Task: estimate the the study of doping limits (r2SCAN+rVV10, against HSE06's band edges) result for BaZn<sub>2</sub>Sb<sub>2</sub> (Pnma, #62).
Answer: p-type pinning level E<sub>pin</sub> − E<sub>VBM</sub> -0.85 eV and depth of the n-type pinning level below the bottom of the conduction band -0.16 eV

Task: estimate the r2SCAN+rVV10 result for Na<sub>3</sub>TlLa<sub>3</sub>YSe<sub>8</sub> (R-3m, #166).
Answer: formation energy from the elements -1.90 eV per atom

Q: What does r²SCAN give for Hf<sub>2</sub>Zr<sub>2</sub>WC<sub>5</sub> (C2/m, #12)?
A: The cell volume per atom is 12.1 Å³/atom.

Task: estimate the r2SCAN+U result for TiGeO<sub>3</sub> (R-3, #148).
Answer: calculated direct band gap 1.77 eV

Q: What does r²SCAN give for Sc<sub>2</sub>GeTe (Cmcm, #63)?
A: The rigidity modulus is 40 GPa and the elastic modulus (E) is 98 GPa.

Q: What does r2SCAN+rVV10 give for HgSn15S16 (Cmc21)?
A: The magnetic moment per atom is 0.00 μB per atom.

Task: estimate the r²SCAN result for the (10-11) surface plane of RbTiO(OH)<sub>3</sub> (R-3, #148).
Answer: surface formation energy 0.24 J m-2

Task: estimate the r²SCAN result for AlB<sub>12</sub>C<sub>6</sub>N<sub>10</sub> (Amm2, #38).
Answer: formation energy with respect to competing phases 93 meV per atom

Task: estimate the r2SCAN+D4 result for LuCl2 (P63/mmc).
Answer: formation energy from the elements -2.25 eV per atom

Task: estimate the r²SCAN result for Ni2GeSi3 (R3m).
Answer: magnetic moment per atom 0.00 μB per atom

Q: What does r2SCAN+rVV10 give for AlWO<sub>4</sub>F (C2/c, #15)?
A: The self-trapping energy E<sub>ST</sub> of a hole is 0.48 eV and the STH level depth is 1.58 eV.

Task: estimate the r2SCAN+U result for Fe<sub>2</sub>Cr<sub>3</sub>O<sub>12</sub> (R-3, #148).
Answer: rigidity modulus 22 GPa and elastic modulus (E) 52 GPa